Calculated properties

Ti2Cu3Si (P63/mmc, #194) | r2SCAN | density of states N(E) averaged over approximately EF ± 0.4 eV: 0.506 states/eV per atom | spin polarization ratio near the Fermi energy: 11.25 % | G_VRH: 94.43 GPa | aggregate Young's modulus Y (VRH): 236.7 GPa | elastic stiffness coefficient c11: 289.9 GPa | elastic stiffness coefficient c12: 101.3 GPa
FeAuZn (P4/nmm, #129) | PBEsol | incompressibility: 144 GPa
Y2C3N6 (C2/m, #12) | OFR2 | mean atomic volume: 13 Å³ per atom
HfNbSeTe3 (Pm, #6), neutral Nb-on-Te antisite defect (site 2 of 3), 24 atoms per supercell | rVV10 | density of states N(E) averaged over approximately EF ± 0.4 eV: 0.519 states/eV per atom
MgPt2In (P4/mmm, #123), substitutional Ag on the Pt site, site fraction 1/16 | HSE12s | density of states N(E) averaged over approximately EF ± 0.4 eV: 0.283 states/eV per atom
Ga2Al3AsSb4(010) surface (Cm, #8), thickness t = 4.3 Å | r2SCAN | ionisation energy: 5.4 eV
GaAlS3 (Cmc21), neutral Al vacancy, 30-atom cell | HSE06+D3(BJ) | computed largest energy gap near the Fermi level: 2.497 eV | computed highest occupied to lowest unoccupied eigenvalue gap: 0.273 eV | total magnetic moment per cell: 3 μB | maximum atom-resolved spin moment: 0.561 μB
Ag5Cu2 (R-3m, #166) | AM05 | density of states N(E) averaged over approximately EF ± 0.2 eV: 0.272 states/eV per atom
Li2O (lithia) (Fm-3m, #225), substitutional Re on the Li site, site fraction 1/32 | HSE06 | computed highest occupied to lowest unoccupied eigenvalue gap: 1.991 eV | total magnetic moment per cell: 4 μB | maximum atom-resolved spin moment: 1.897 μB
Ti4VPd3 (P4/mmm, #123) | LDA | density of states N(E) averaged over approximately EF ± 0.2 eV: 1.130 states/eV per atom
RhNbO4 (P2/c), (001) surface, 5.1 Å film | PBEsol | surface energy per unit area: 1.4 J/m²
TiV2C2 (Immm, #71) | LDA (remark: doubtful: it includes the strain energy of another functional's geometry) | heat of formation: -0.7 eV atom⁻¹